Computed values

At the LDA level, O-site F (6-fold site) in tetragonal Ba₂CaMoO₆ (I4/m) (16.7% F-doped) shows a net spin magnetization integrated over the cell of 0.954 Bohr magnetons and a largest single-site spin moment (m_max) of 0.665 Bohr magnetons. According to PBE, Al-site Fe in monoclinic In₂AlPAs₂ (Cm) (25% Fe-doped) (remark: doubtful: the moment doesn't fit the electron count, so bands are partly filled on this k-mesh) has a net spin magnetization integrated over the cell of 4.621 Bohr magnetons and a largest single-site spin moment (m_max) of 3.264 Bohr magnetons. According to PBE, Ga-site Ge in rhombohedral ordered Sc₀.₅Ga₀.₅N (R3̄m) (1 of 7 replaced) (remark: doubtful) has a net spin magnetization integrated over the cell of 0.321 Bohr magnetons and a largest single-site spin moment (m_max) of 0.033 Bohr magnetons. According to optB86b-vdW, a neutral Hf-site vacancy in tetragonal HfO₂ (P4₂/nmc) (24-atom simulation cell, -3% equibiaxial strain parallel to (001)) has a net spin magnetization integrated over the cell of 4 Bohr magnetons and a largest single-site spin moment (m_max) of 0.512 Bohr magnetons. According to rSCAN, a neutral Si-site vacancy (site 1 of 4) in rhombohedral Si₆C₅Ge (R3) (simulation box of 24 atoms) (remark: doubtful: the moment doesn't fit the electron count, so bands are partly filled on this k-mesh) has a net spin magnetization integrated over the cell of 1.723 Bohr magnetons and a largest single-site spin moment (m_max) of 0.163 Bohr magnetons. According to PBEsol+D3, N substituting for O (site 5 of 6) in MgZn5O6 (P3m1) (16.7% N) (remark: doubtful) has a net spin magnetization integrated over the cell of 0.177 Bohr magnetons and a largest single-site spin moment (m_max) of 0.051 Bohr magnetons. At the PBE level, a neutral Sn interstitial in SnMoS4 (P-6m2) (24-atom cell) (remark: doubtful) shows a net spin magnetization integrated over the cell of 0.002 Bohr magnetons. According to PBE, a neutral In-site vacancy (site 2 of 3) in rhombohedral ordered In₁.₅Al₀.₅O₃ (R3) (simulation box of 40 atoms) has a net spin magnetization integrated over the cell of 3 Bohr magnetons and a largest single-site spin moment (m_max) of 0.414 Bohr magnetons. According to r²SCAN+rVV10, a neutral Na-site vacancy in rhombohedral NaCrSe₂ (R3̄m) (simulation box of 28 atoms) (remark: doubtful: the moment doesn't fit the electron count, so bands are partly filled on this k-mesh) has a net spin magnetization integrated over the cell of 20.15 Bohr magnetons and a largest single-site spin moment (m_max) of 3.134 Bohr magnetons. According to PBE, Zr-site Bi in tetragonal ZrO₂ (1 of 8 replaced) has a net spin magnetization integrated over the cell of 0.999 Bohr magnetons and a largest single-site spin moment (m_max) of 0.162 Bohr magnetons. At the PBEsol level, In-site Pb in a sheet of ordered In₀.₅Ga₀.₅Se (1 of 8 replaced) shows a net spin magnetization integrated over the cell of 1 Bohr magnetons and a largest single-site spin moment (m_max) of 0.130 Bohr magnetons. At the AM05 level, a neutral Ti-site vacancy (site 1 of 2) in trigonal BaSr₂Ti₃O₉ (P3̄m1) (simulation box of 30 atoms) shows a net spin magnetization integrated over the cell of 4 Bohr magnetons and a largest single-site spin moment (m_max) of 0.544 Bohr magnetons. According to PBE, In-site Ce in rhombohedral YInO₃ (R3c) (12.5% Ce-doped) has a net spin magnetization integrated over the cell of 1 Bohr magnetons and a largest single-site spin moment (m_max) of 1.034 Bohr magnetons. According to r2SCAN, As-site S (site 3 of 3) in triclinic ordered AlAs₀.₅Sb₀.₅ (P1) (1 of 6 replaced) (remark: doubtful) has a net spin magnetization integrated over the cell of 0.334 Bohr magnetons and a largest single-site spin moment (m_max) of 0.035 Bohr magnetons. According to WC, O substituting for F in Cs2PtF6 (Fm-3m) (4.17% O) has a net spin magnetization integrated over the cell of 1 Bohr magnetons and a largest single-site spin moment (m_max) of 0.506 Bohr magnetons. At the RPBE level, a neutral In-site vacancy (site 2 of 3) in monoclinic ordered In₀.₅Ga₀.₅P (Pm) (simulation box of 24 atoms) (remark: doubtful) shows a net spin magnetization integrated over the cell of 0.253 Bohr magnetons and a largest single-site spin moment (m_max) of 0.075 Bohr magnetons. According to PBE, O substituting for F in LiF (Fm-3m) (1 in 27) has a net spin magnetization integrated over the cell of 1 Bohr magnetons and a largest single-site spin moment (m_max) of 0.733 Bohr magnetons. At the vdW-DF level, S substituting for N (site 1 of 2) in BN (P-6m2) (1 in 18) shows a net spin magnetization integrated over the cell of 1 Bohr magnetons. According to PBEsol, N substituting for O (3-fold site) in MnSO4 (Cmcm) (12.5% N) has a net spin magnetization integrated over the cell of 9 Bohr magnetons and a largest single-site spin moment (m_max) of 3.627 Bohr magnetons. At the PBEsol level, a neutral Mn-site vacancy in tetragonal MnZnTe₂ (P4̄m2) (simulation box of 32 atoms) shows a net spin magnetization integrated over the cell of 3 Bohr magnetons and a largest single-site spin moment (m_max) of 3.944 Bohr magnetons. At the PBEsol+D3 level, a neutral Zn-site vacancy in tetragonal ZnS (I4̄m2) (32-atom simulation cell, -1.2% equibiaxial strain parallel to (001)) (remark: doubtful: the moment doesn't fit the electron count, so bands are partly filled on this k-mesh) shows a net spin magnetization integrated over the cell of 0.889 Bohr magnetons and a largest single-site spin moment (m_max) of 0.145 Bohr magnetons. According to PBE, a neutral Al interstitial in Al3BN4 (Cmc21) (32-atom cell) has a net spin magnetization integrated over the cell of 1 Bohr magnetons and a largest single-site spin moment (m_max) of 0.143 Bohr magnetons. According to PBEsol, a neutral Ga-site vacancy in ZB GaAs (simulation box of 54 atoms) (remark: doubtful) has a net spin magnetization integrated over the cell of 0.211 Bohr magnetons and a largest single-site spin moment (m_max) of 0.013 Bohr magnetons. At the PBE level, a neutral S-site vacancy in orthorhombic Rb₂MnS₂ (Ibam) (simulation box of 30 atoms) (remark: not the ground state) shows a net spin magnetization integrated over the cell of 30 Bohr magnetons and a largest single-site spin moment (m_max) of 4.072 Bohr magnetons.